PBEsol run on CrMnSb2O8 [Cmmm] (remark: not the ground state; doubtful: the moment doesn't fit the electron count, so bands are partly filled on this k-mesh) finished: density of states N(E) averaged over approximately E_F ± 0.4 eV = 0.245 states/eV per atom, spin polarization P close to the Fermi level = 46.84 %, highest spin magnetic moment among all atomic sites = 3.113 Bohr magnetons
PBEsol+DMFT run on perovskite LaNiO3 [R-3c] finished: highest long-lived on-site d-electron moment in the paramagnetic (PM) phase = 0.539 Bohr magnetons, maximum short-time (τ = 0) d-shell moment = 1.341 Bohr magnetons
PBEsol run on cubic CrSbSe [P213], (001) surface plane, thickness t = 12.6 Å finished: surface formation energy = 0.82 J m-2
rev-vdW-DF2 run on tetragonal HfNi8 [I4/mmm], (110) surface plane, thickness t = 10.7 Å (remark: doubtful: it includes the strain energy of another functional's geometry) finished: surface formation energy = 2.49 J m-2
LDA run on hexagonal CaC6 [P63/mmc] finished: density of states N(E) averaged over approximately E_F ± 0.4 eV = 0.217 states/eV per atom
SG4 run on tetragonal Pd3PtAu2Zn2 [I4mm] (remark: doubtful: it includes the strain energy of another functional's geometry) finished: ΔH_f = -0.34 eV atom⁻¹
optB88-vdW run on triclinic HFeO2 [P1], V_O^0 (site 4 of 4), 32-atom supercell, referenced to the pure elements (remark: doubtful: it includes the strain energy of another functional's geometry) finished: E_form = 3.85 eV
HISS run on monoclinic Sr3Au4Al2 [C2/m], (010) surface plane, thickness t = 6.9 Å finished: work function = 3.01 eV
PBEsol run on triclinic Au4InSi [P-1], (100) surface plane, thickness t = 4.5 Å finished: work function = 4.64 eV
vdW-DF-C09 run on MgFe6Ge4, (0001) film, about 13 Å thick (on the ordered crystal's own axes), with Pb for the outermost Ge finished: density of states N(E) averaged over approximately E_F ± 0.2 eV = 0.936 states/eV per atom, spin polarization P close to the Fermi level = -46.72 %, highest spin magnetic moment among all atomic sites = 1.946 Bohr magnetons
HSE12 run on MgHg3S4 [P-43m] finished: m_h* (harmonic average over directions) = 0.353 mₑ
HSE03 run on Nb8V2Mo [C2/m], (110) surface, 8.7 Å film finished: work function = 3.88 eV
optPBE-vdW run on orthorhombic Hg5Se3Te2 [Imm2] finished: calculated energy gap = 0.00 eV
r2SCAN run on CuO2Br, film, in (11-20) orientation,, approximately 9 Å thick, indexed in the unit cell of the ordered structure finished: density of states N(E) averaged over approximately E_F ± 0.2 eV = 0.533 states/eV per atom, spin polarization P close to the Fermi level = -13.02 %, highest spin magnetic moment among all atomic sites = 0.669 Bohr magnetons
HSE06 run on tetragonal SrNi2Ga2 [P4/nmm], (100) surface plane, thickness t = 6.3 Å finished: calculated energy gap = 0.00 eV
PBEsol run on hexagonal Sc2CoAl3 [P63/mmc] finished: density of states N(E) averaged over approximately E_F ± 0.4 eV = 0.753 states/eV per atom
r2SCAN run on L12 MnNi3 [Pm-3m], W substituting for Ni, 1 in 24 (remark: doubtful) finished: total spin magnetic moment of the cell = 40.63 Bohr magnetons
PET-OMat-S (machine-learned potential) run on trigonal K2Hg2AsSb [P3m1] finished: VRH shear modulus G = 13.13 GPa, Hill Young's modulus E_H = 32.54 GPa, elastic tensor component C11 = 64.30 GPa, elastic tensor component C12 = 23.59 GPa, elastic tensor component C13 = 6.20 GPa, elastic tensor component C33 = 21.16 GPa
r²SCAN+D3(BJ)-ATM run on SrCaGe [P31m], Ba substituting for Sr, 1 in 9 finished: ΔE_sub = 0.12 eV
PBEsol run on rhombohedral Ga3AlAs3Sb [R3m] finished: VRH shear modulus G = 36.73 GPa, Hill Young's modulus E_H = 92.53 GPa, elastic tensor component C11 = 118.5 GPa, elastic tensor component C12 = 41.03 GPa, elastic tensor component C13 = 32.21 GPa, elastic tensor component C33 = 129.2 GPa
PBEsol+D3(BJ) run on Bi5SbS3Te6, two-dimensional (2D) nanosheet (remark: doubtful) finished: CBM depth below vacuum = 4.29 eV
PBEsol run on tetragonal Al2S2Se [I41md], V_Al^0, 40-atom host supercell finished: calculated HOMO-LUMO gap = 0.364 eV
rev-vdW-DF2 run on ZrTe2 [P63mc], sheet, 1 layer (remark: doubtful) finished: work function = 5.02 eV
PET-OMAD-S (machine-learned potential) run on trigonal Ti8In2C3N3 [P-3m1] finished: elastic tensor component C44 = 111.2 GPa, ν_VRH = 0.235